DFT results

Calculations on ZrTiSe2Te2 (P3m1, #156) with rVV10 yield a density of states within about 0.2 eV of the Fermi energy of 0.381 states/eV per atom.